DFT results

Crystal & Symmetry & Case & Method & Remark & Result \\
\hline
3C-SiC & - & Au substituting for Si & r2SCAN with HSE06 band edges & - & zero-phonon energy for electron capture at a centre of charge +1 1.40 eV; Franck-Condon shift d$_{FC}$ for capture of an electron by a center of charge +1 0.21 eV; ⟨ħω⟩ (e⁻ capture, initial q = +1) 86 meV; lower bound to the Huang-Rhys S factor for electron capture at a centre in charge state +1 2.4; classical NMP barrier (e⁻ capture, initial charge state +1) 1.71 eV; free-to-bound emission linewidth at 300 K (electron capture in charge state +1) 0.33 eV \\
HfSiO4 & I41/amd & interstitial Cl & r2SCAN with HSE06 band edges & a lower state may be missing; a charge may not be stable; the host's gap may be too narrow; the carriers probably lie mostly on the host's atoms & charge-state transition level (0/-) referenced to the VBM 2.67 eV; charge-state transition level (0/-) under the CBM 4.58 eV \\
RhAl & Pm-3m & suspended (110)-oriented film, 0.63 nm in thickness,, d = 3 ML, current parallel to [1-10], T = 300 K & PBEsol on rescaled r2SCAN geometries & not checked against measurements & ballistic conductance per unit width 5.47 G₀/nm; ballistic conductance normalised to cross-sectional area 0.672 ×10¹⁵ S/m²; conductance per unit cross section relative to bulk in the ballistic limit 1.59; conductivity normalised by its bulk value at the same constant τ 1.16 \\
Al$_2$O$_3$ (amorphous, 7.2 surface OH per nm²) & - & surface O atom (bonded to 3 Al; 3.0 Å below the adsorbate-free surface's top heavy atom) beside intact adsorbed AlMe2Cl, 0.90 nm⁻² coverage & r2SCAN+rVV10 & one small patch, and a learned potential made the glass; the surface is metastable, as it has a lower form; a bond of the surface opens & smallest bonded O–Al distance 1.75 Å; longest O–Al bond length 1.88 Å \\
wurtzite Al$_{0.67}$Sc$_{0.33}$N with 4.17% of the anions replaced by P & - & stress-free, Al$_{32}$Sc$_{16}$P$_2$N$_{46}$ SQS supercell, one configuration & DFT (PBEsol) & not checked against measurements & unit-cell edge length a 3.291 Å; c 5.045 Å \\
gaseous InH2(SMe) & - & name: dihydrido(methanethiolato)indium & ωB97M-V//ωB97X-D3(BJ) & not checked against measurements & VIE 8.96 eV; adiabatic ionization energy (AIE) 8.47 eV; vertical electron affinity 0.09 eV; adiabatic electron affinity 0.72 eV; VDE (anion) 1.52 eV \\
La-for-Hf substitution at a (011)-plane 90° domain wall with head-to-tail polarization in the Pca2_1 phase of Hf$_{0.5}$Zr$_{0.5}$O$_2$ & - & a twin that exchanges b and c, by the operation (a,c,b), cations ordered in planes that alternate along a, charge -1, defect at (0, 0, 0) of the non-polar parent's cell, one defect per 75 Å² of wall & r2SCAN+rVV10 & not checked against measurements; the periodic cell distorts the wall's potential step; uncorrected for its images' field, which can attract the wall & absolute energy difference between the two domains 0.000 eV \\
adsorbed AlCl on Mo(321) & - & - & rev-vdW-DF2 & - & nearest-neighbour Al_ads–Mo_surf distance 2.58 Å; nearest-neighbour Cl_ads–Mo_surf distance 2.59 Å; Al–Cl bond length in the adsorbate 2.43 Å \\
Nb$_2$O$_5$ glass & - & reaction Nb-O + H2O → Nb-OH + H-O of one molecule with one Nb-O bond, one bond chosen for a low-lying TS, d(Nb–O) = 3.99 Å, ∠Nb–O–Nb = 55° and 167° from this bond, 6 O on the attacked Nb, 2 Nb on the leaving O & PBE0-D3(BJ) on r2SCAN+rVV10 geometries & a learned potential made the glass; the molecule splits at another bond first; the attacked bond doesn't fully break & computed band gap E$_g$ of the simulation cell (Γ point, product) 4.89 eV \\
reduced-density amorphous InGaZnO$_4$ (ρ = 5.24 g cm⁻³) & - & Ga atom (neighbours O at 1.85, 1.88, 2.02 and 2.09 Å; H at 1.68 Å; nearest metal Zn at 3.13 Å; 1.68 Å from the defect) at an O vacancy holding one H (charge -1; as H on metal; the missing O was bonded to 1 In, 1 Ga and 1 Zn; nearest metals Zn at 1.5 Å, Ga at 1.9 Å, In at 2.2 Å, Zn at 2.7 Å and In at 3.1 Å) & HSE06 on r2SCAN geometries & such values missed their lab check; a learned potential made the glass; metals trap two of the electrons, and in HSE06 such forms are almost never as stable as charge +1; the sign means little, as η is near 1 & ⁷¹Ga NMR quadrupolar coupling parameter C_Q -12.5 MHz; asymmetry parameter η of the electric field gradient tensor 0.93 \\
bare m-HfO$_2$(-111) surface & - & ordered monolayer of the sulfonic acid C12H26O3S (R-SO3H → RSO3* + H*, R = dodecyl, H* on a surface anion), 2.29 molecules/nm², 1 per cell & optB88-vdW on rev-vdW-DF2 geometries & this kind of calculation missed its lab check; such changes were mostly too negative & coating-induced vacuum level shift without band bending -1.32 eV \\
Si(111), with one H on each top Si atom & - & etch step (*Si)GeI3 + HCl(g) → *SiH + GeI3Cl(g) (HCl breaking the last Ge-Si back bond), 1.15 nm² cell & transition-state theory on rev-vdW-DF2//r2SCAN+rVV10 & r2SCAN+rVV10 missed its lab check on barriers; a lower path may exist & base-10 logarithm of the forward rate per unoccupied site in s⁻¹, from the gas at 1 Torr, 25 °C -30.4; base-10 logarithm of the forward rate per unoccupied site in s⁻¹, from the gas at 1 Torr, 250 °C -16.1; base-10 logarithm of the forward rate per unoccupied site in s⁻¹, from the gas at 1 Torr, 600 °C -8.3; log10 of the unimolecular rate constant in s⁻¹ at 25 °C, adsorbed state to transition state -24.9; log10 of the unimolecular rate constant in s⁻¹ at 250 °C, adsorbed state to transition state -9.1 \\
Ruddlesden-Popper Sr3Ti2O7 with 2 Hf for Ti in 2 formula units & - & lowest arrangement found, stress-free, space group Cc, the ideal Ruddlesden-Popper cell's axes a ≤ b & r2SCAN+rVV10 & this method missed its lab check; the cell is polar, so this may be a frozen ferroelectric's response & frequency of the soft mode polarized along a 80 1/cm; soft-mode frequency (E ∥ b) 80 1/cm; polar soft-mode frequency ω$_{SM}$ along c 221 1/cm; proportion of the ionic dielectric response along a arising from the soft phonon 0.12; Δε$_{soft}$/ε$_{ion}$ along b 0.12; ratio of the soft-mode dielectric strength to the ionic permittivity along c 0.17 \\
TaSi2 & P6222 & W on Ta's site & RPBE & not checked against measurements & relative formation energy of W (most stable site = 0) under extreme Ta-rich conditions, at which a native defect forms at no energy cost 0.15 eV; relative formation energy of W (most stable site = 0) under extreme Si-rich conditions, at which a native defect forms at no energy cost 0.00 eV; defect formation energy relative to the lowest-energy W site, with chemical potentials halfway between their extremes 0.00 eV \\
zinc-blende GaP & F-43m & O on P's site next to a vacancy of Ga, in its lowest form at each charge & hybrid DFT (HSE06) & not checked against measurements & (0/-1) charge transition level above the VBM at -1.5% hydrostatic volume change 0.514 eV; (0/-1) charge transition level above the VBM at +1.5% hydrostatic volume change 0.545 eV; charge transition level ε(0/-1) relative to the VBM at +2% biaxial strain in the (001) plane, most favorable defect orientation 0.390 eV; ε(0/-1) − E$_{VBM}$ for the lowest-energy orientation under [110] uniaxial stress at -1% strain 0.457 eV; ε(0/-1) − E$_{VBM}$ for the lowest-energy orientation under [110] uniaxial stress at +1% strain 0.513 eV \\
gaseous TaO2H & - & name: hydridodioxotantalum & ωB97M-V//ωB97X-D3(BJ) & not checked against measurements & VIE 10.64 eV; adiabatic ionization energy (rearranged cation) 7.87 eV; vertical electron affinity 2.09 eV; adiabatic electron affinity 2.23 eV; VDE (anion) 2.44 eV \\